First-principles data

compound, space group, system, method, remark, result
intermetallic Ru2Al3, "I4/mmm, No. 139", "O bound to the Al vacancy, the lowest of the inequivalent Al sites, O next to 4 Al and 1 Ru, one Ru atom moved from its own site to a site of Al, including the vacancy's formation, O taken from H2O with release of H2, removed Al referred to the pure element", PBEsol on rescaled r2SCAN geometries, not checked against measurements, solution energy without ZPE correction 3.33 eV; ΔE_sol (with r2SCAN ZPE correction) 3.11 eV
organosilicate glass (SiCOH) with CH2 as a quarter of its bridges (modelled as Si32C16O48H32), -, "one N2 molecule, at one cell's lowest site, centred 2.8 Å from the nearest atom of the undisturbed glass, closest contact N to H 2.88 Å", r2SCAN+rVV10, not checked against measurements; the glass is a bond-switching model, "gas insertion energy E_ins (w.r.t. the free gas, negative for binding) -0.24 eV; vibrational zero-point contribution to the solution energy E_sol 0.02 eV"
"hydrogenated amorphous silicon, with 10% H (modelled as H12Si108)", -, "one N2 molecule, at one cell's lowest site, centred 2.61 Å from the nearest atom of the undisturbed glass, closest contact N to H 2.57 Å", PBE0-D3(BJ) on r2SCAN+rVV10 geometries, "not checked against measurements; a learned potential made the glass; for the intact gas, which may also react with the glass", "gas insertion energy E_ins (w.r.t. the free gas, negative for binding) -0.27 eV"
fluorosilicate glass (SiOF) with 7% F (modelled as Si36F8O68), -, "one H2 molecule, at one cell's lowest site, centred 2.97 Å from the nearest atom of the undisturbed glass, closest contact H to F 2.82 Å", r2SCAN on r2SCAN+rVV10 geometries, not checked against measurements; the glass is a bond-switching model, "gas insertion energy E_ins (w.r.t. the free gas, negative for binding) -0.04 eV"